Simulation summary

formula & system & functional & remark & result \\
\hline
zinc blende BP & aluminum on the boron site (Al$_\text{B}$), neutral, 1e20 defects/cm³ & HSE06 (partly with r2SCAN force constants) + T-matrix and Boltzmann transport & the same calculation in r2SCAN missed its lab check & mean phonon-defect scattering rate from the mass change alone (1.5 THz) 0.0093 ns⁻¹; mean phonon-defect scattering rate from the mass change alone (2 THz) 0.031 ns⁻¹; mean phonon-defect scattering rate from the mass change alone (3 THz) 0.17 ns⁻¹; mean phonon-defect scattering rate from the mass change alone (4 THz) 0.66 ns⁻¹; mean phonon-defect scattering rate from the mass change alone (6 THz) 7.1 ns⁻¹; mean phonon-defect scattering rate from the mass change alone (8 THz) 24 ns⁻¹ \\
Ir(111) surface with a 1/4 ML (2×2) oxygen overlayer in fcc hollow sites & surface Ir atom (bonded to 9 Ir, and to S of the adsorbate; 1.2 Å below the adsorbate-free surface's top heavy atom) beside intact adsorbed COS, coverage 0.98 per nm² & r2SCAN on r2SCAN+rVV10 geometries & at best metastable, as a reacted form is lower & Bader charge of Ir (ground state) 0.03 e; Bader charge of Ir (with the core hole, counting its charge) -0.14 e \\
the reaction TiF4* + AlCl2* → AlCl2F* + TiF3* on Al-terminated γ-TiAl(110) & - & optB88-vdW//rev-vdW-DF2 & the same calculation in rev-vdW-DF2 missed its lab check & activation barrier from the separately adsorbed reactants 0.53 eV \\
oxygen–nitrogen-vacancy complex, with oxygen on the boron sublattice, in a free-standing hexagonal BN monolayer & - & hybrid DFT (HSE06) & the same atoms are lower as another defect; such values missed their lab check & transition level above valence band (0/-1) 5.09 eV; transition level relative to the vacuum level (0/-1) -1.48 eV \\
Mo(110)/amorphous Al$_{2}$O$_{3}$/Mo(110) stack & O atom (bonded to 3 Al at 1.75 to 1.85 Å; 3.2 Å into the amorphous Al2O3 from the electrode's outer plane) in a stack & LAK ΔSCF on r2SCAN geometries & atoms' shifts narrowly missed their lab check; one small model of the interface; the stack has a lower, rebuilt form; the shift's zero is unsure by a few tenths of an eV & core-level O 1s binding-energy shift (relative to the mean line 3 to 5.5 Å from the metal in the amorphous Al2O3) -0.20 eV \\
clean m-HfO$_{2}$($\bar{1}$11) & F atom (in F3Si; bonded to Si, and to Hf of the surface) of reacted SiF4 (split into F3Si (on Hf and O) and F (on Hf)), coverage 0.76 per nm² & r2SCAN on r2SCAN+rVV10 geometries & other products may be lower & Bader charge of F (ground state) -0.84 e; Bader charge of F (with the core hole, counting its charge) -0.04 e; adsorbate's gain of Bader electrons with the core hole (which overstates the charge transfer) 0.17 \\
clean (0001)-oriented α-Al$_{2}$O$_{3}$ surface & F atom (bonded to C, and to Al of the surface) of intact adsorbed CHF3, coverage 0.73 per nm² & r2SCAN on r2SCAN+rVV10 geometries & - & Bader charge of F (ground state) -0.69 e; Bader charge of F (with the core hole, counting its charge) 0.02 e; adsorbate's gain of Bader electrons with the core hole (which overstates the charge transfer) 0.11 \\
gaseous GaMe(NEt2)⁻ & anion of: (diethylamido)(methyl)gallium & ωB97M-V//ωB97X-D3(BJ) & - & ground-state spin multiplicity 1 \\
the aqueous cleavage of the Si-N bond of Si(NH2)2-NH in the ring Si(NH2)2NH(SiH2NH) (a cluster model of silicon nitride) by F⁻ & 3 further explicit waters, etchant at 1 mol/L, associative path & ωB97M-V/SMD//B3LYP-D4 & this method missed its lab check & Gibbs energy of the reactant complex relative to the separated reactants (25 °C) 34.0 kJ/mol; Gibbs energy of the first transition state relative to the separated reactants (Si-F forms, 25 °C) 54.7 kJ/mol; Gibbs energy of the first intermediate relative to the separated reactants (adduct, 25 °C) 22.7 kJ/mol; Gibbs energy of the second transition state relative to the separated reactants (H transfer, 25 °C) 31.9 kJ/mol; Gibbs energy of the second intermediate relative to the separated reactants (adduct, 25 °C) 21.8 kJ/mol; Gibbs energy of the product complex relative to the separated reactants (25 °C) -59.5 kJ/mol \\
gas-phase dissociation In(NHMe)3⁻ → In(NHMe)2 + NHMe⁻ & - & ωB97M-V//ωB97X-D3(BJ) & not checked against measurements & dissociation energy at 0 K 2.84 eV \\
gas-phase reaction SiF2 → SiF + F & - & a collision-limit estimate on ωB97M-V//PBE0-D3(BJ) with Lindemann falloff & not checked against measurements & log10 of an upper bound on the rate constant in s⁻¹ (300 °C, in 100 Pa of N2) -48.6 \\
gaseous WOBr2⁻ & doublet, anion of: dibromooxotungsten & B2GP-PLYP-D3(BJ)//ωB97X-D3(BJ) & - & electronic energy of the quartet relative to the doublet 0.57 eV \\
α-cristobalite SiO$_{2}$(101) surface with 4.9 single silanol groups per nm² & O atom (in C10H25HfN2O; bonded to C and Hf; accepting an H bond from O) of the adsorbed product of the step O-Hf(NEtMe)3* + tBuOH → O-Hf(NEtMe)2(OtBu)* + HNEtMe (earlier: Hf(NEtMe)4 binds at O-H and loses NEtMe as HNEtMe), coverage 0.61 per nm² & PBEsol ΔSCF on r2SCAN+rVV10 geometries & its lab check passed, but had no case like this; the product may have lower forms & core-level O 1s binding energy (from the vacuum level of the adsorbate-free surface, calibrated to one measured line) 536.42 eV; core-level O 1s binding-energy shift (relative to the substrate's own line) -1.52 eV \\
isolated slab with 8 metal-atom layers built from bulk P42/nmc ZrO$_{2}$ in the (112) orientation & indexed on a 3.6 × 3.6 × 5.2 Å cell, with 1 × (O replaced by 2 Cl) on each face per 37 Å² cell & LDA on r2SCAN+rVV10 geometries & not checked against measurements; it may have no barrier to the lower form; only metastable & surface energy (mean of both faces, relative to the crystal and free HCl and H2O at 0 K) 0.6 J/m2; energy relative to the bulk monoclinic (P21/c) phase and free HCl and H2O at 0 K 236.8 meV per cation; energy change from the bare film (per O replaced by 2 Cl, taking up HCl and giving off H2O, negative if favorable) -2.692 eV; magnitude of the difference between its faces' vacuum levels 0.00 eV \\
gas-phase dissociative electron attachment e⁻ + GeCl(OMe) → GeCl + OCH3⁻ & - & CCSD(T)//ωB97X-D3(BJ) & not checked against measurements & thermochemical threshold energy at 0 K 2.46 eV \\
BH3 adsorbed on Mo(110) precovered with 23.2 B per nm² & 1.12 nm² cell & r2SCAN+rVV10//rev-vdW-DF2 & the same calculation in rev-vdW-DF2 missed its lab check on clean surfaces & adsorption energy (negative if bound) -2.09 eV; change in adsorption energy from the clean surface (positive if weaker) 1.09 eV \\
low-density amorphous InGaZnO$_{4}$ (4.75 g/cm³) & O atom (bonded to 3 In and 1 Zn; 2.44 Å from the defect) at an O vacancy (charge 0; the missing O was bonded to 3 In and 1 Ga; nearest metals In at 1.6 Å, In at 2.2 Å, In at 2.5 Å, Ga at 2.6 Å and Zn at 3.4 Å) & DFT (r2SCAN) & such values missed their lab check; a learned potential made the glass; the sign means little, as η is near 1 & quadrupole coupling C_Q of ¹⁷O 1.46 MHz; field-gradient asymmetry η 0.91 \\
polar Pca2₁ Hf$_{0.5}$Zr$_{0.5}$O$_{2}$ with cation-site Y and anion-site F fractions of 6.25% and 3.12% respectively & stress-free, one quasi-random Hf15Zr15Y2O62F2 cell & hybrid DFT (HSE06) & not checked against measurements & Hill bulk modulus 208 GPa; Hill shear modulus 109 GPa \\
SiF4 adsorbed on Si-terminated IrSi(011) (axes b < a < c) & - & rev-vdW-DF2 & - & zero-point energy change on adsorption 0.02 eV; net Bader charge on the adsorbate -0.06 e; work function change on adsorption (one adsorbate per 1.57 nm²) 0.00 eV; highest harmonic wavenumber of the adsorbate 977 cm-1 \\
gas-phase ligand exchange MoH2Cp2 + AlCl3 → MoHCp2Cl + AlHCl2 & - & PW6B95-D3(BJ)//ωB97X-D3(BJ) & not checked against measurements; the saddle lies below the separated products & activation enthalpy at 298 K (from separated reactants, singlet path) 11.0 kJ/mol \\
fcc Al(111) roughened by a two-layer-high mound of about one monolayer of its own atoms & 111 Å² surface cell & DFT (r2SCAN) & not checked against measurements & fraction of reflected electrons that keep their in-plane wavevector 0.24; fraction of electrons reflected into another band 0.11 \\
gaseous CF3CFBr & - & ωB97M-V//ωB97X-D3(BJ) & not checked against measurements & adiabatic ionization energy 8.76 eV \\
amorphous Si$_{2}$N$_{2}$O surface with 1.7 NH$_{2}$/nm², 3.4 OH/nm² and 3.4 NH/nm² & etch step (*O)SiF3 + HF(g) → *OH + SiF4(g) (HF breaking the last Si-O back bond; once the site has reacted with 2 HF; the site also has a dative bond to *NH2), at the Si that starts bonded to F at 1.64, F at 1.64, F at 1.67, N at 1.75 and O at 1.77 Å, whose 1.77 Å bond breaks, 1.18 nm² cell & HSE06-D3(BJ)//r2SCAN+rVV10 & one patch of a glass that a learned potential made; one site of one small amorphous model; the reference surface relaxed to a lower form; the surface is metastable, as it has a lower form & computed gap of the thin slab with its surface states (before the step) 5.27 eV; highest occupied level of the slab (before the step, relative to vacuum) -6.76 eV; lowest unoccupied level of the slab (before the step, relative to vacuum) -1.49 eV \\
bare Si(100) slab with p(2×2) dimer buckling & Sn atom (in C6H18N3Sn; bonded to 3 N) of reacted Sn(NMe2)4 (split into C6H18N3Sn (on Si) and C2H6N (on Si)), coverage 0.85 per nm² & HSE06 ΔSCF on r2SCAN+rVV10 geometries & not checked against measurements; other products may be lower & core-level Sn 3d5/2 binding-energy shift (relative to Sn bonded to 4 N in gaseous Sn(NMe2)4) -0.02 eV \\